DFT results

Calculations on Mo4GdNa5O16 (I41/a) with DFT-r2SCAN yield an E_hull of 0.0 meV atom⁻¹, a crystal binding energy relative to isolated atoms of 5.39 eV per atom and a density of 4.08 g/cm3.